First-principles data

- reaction MoO2(acac)2* → MoO2(CH3C(O)CC(CH3)O)(acac)* + H* on Mo(110) precovered with 11.4 Si per nm², 1.75 nm² cell, acac: acetylacetonate: rev-vdW-DF2 (remark: this method missed its lab check on clean surfaces' barriers; the barrier may be too high, as the path starts above the reactants' lowest state) activation energy from the adsorbed reactant 1.67 eV, saddle-point energy with respect to the gaseous reactant -1.47 eV
- reaction Ru(tmm)* → Ru(CH2C(CH)CH2)* + H* on Ru(10-11), tmm: trimethylenemethane: optB88-vdW//rev-vdW-DF2 (remark: the same calculation in rev-vdW-DF2 missed its lab check) activation energy from the adsorbed reactant 0.49 eV
- the reaction SiN(CH3)2* → N(CH3)2* + Si* on Si-terminated IrSi(011) (axes b < a < c): optB88-vdW//rev-vdW-DF2 (remark: the same calculation in rev-vdW-DF2 missed its lab check) activation energy from the adsorbed reactant 0.25 eV
- Al–Cp bond cleavage in CpAl(N(CH3)2)2* yielding Al(N(CH3)2)2* and surface-bound Cp on the Al/Co termination of CoAl(110): r2SCAN+rVV10//rev-vdW-DF2 (remark: the same calculation in rev-vdW-DF2 missed its lab check; the program warned about an electronic state; the energy of spin polarization is rev-vdW-DF2's; the slab's lower magnetic state isn't used) activation energy from the adsorbed reactant 0.55 eV
- elementary step BH2OC(CH3)(CHC(CH3)(O))* → BHOC(CH3)(CHC(CH3)(O))* + H* over the Rh(211) slab: optB88-vdW//rev-vdW-DF2 (remark: the same calculation in rev-vdW-DF2 missed its lab check) activation energy from the adsorbed reactant 0.24 eV, saddle-point energy with respect to the gaseous reactant -2.20 eV
- the reaction Ir(CH2CHCH2)2* → Ir(CH2CHCH2)(CH2CHCH)* + H* on Ir(211): RPBE//rev-vdW-DF2 activation energy from the adsorbed reactant 0.47 eV
- surface reaction SiClF_ads → SiCl_ads + F_ads on Ti5Si3(0001), Si/Ti termination: r2SCAN+rVV10//rev-vdW-DF2 (remark: the same calculation in rev-vdW-DF2 missed its lab check; run without spin, with rev-vdW-DF2's change with spin added; the program warned about an electronic state; the barrier may be too low, as DFT didn't follow the whole path) activation energy from the adsorbed reactant 0.45 eV
- decomposition of adsorbed CHOH to adsorbed CH and adsorbed OH on the Ni(111) surface: RPBE//rev-vdW-DF2 activation energy from the adsorbed reactant 0.76 eV
- the reaction CCN* → CN* + C* on Al/Ni-terminated NiAl(110): RPBE//rev-vdW-DF2 activation energy from the adsorbed reactant 1.48 eV
- reaction SiN(CH3)2* → N(CH3)2* + Si* on Si-terminated TiSi(210) (axes b < c < a): rev-vdW-DF2 (remark: this method missed its lab check) activation energy from the adsorbed reactant 0.83 eV
- surface reaction CH3C(CH3)NCCH_ads → CH3C(CH2)NCCH_ads + H_ads on CoSi(100), Co/Si termination: optB88-vdW//rev-vdW-DF2 (remark: the same calculation in rev-vdW-DF2 missed its lab check) activation energy from the adsorbed reactant 0.58 eV, saddle-point energy with respect to the gaseous reactant -2.00 eV
- reaction TaCp(CO)2* → TaCp(CO)* + CO* on Si-terminated TaSi2(10-12): optB88-vdW//rev-vdW-DF2 (remark: the same calculation in rev-vdW-DF2 missed its lab check; the surface itself rearranges; the barrier may be too low, as DFT didn't follow the whole path) activation energy from the adsorbed reactant 0.59 eV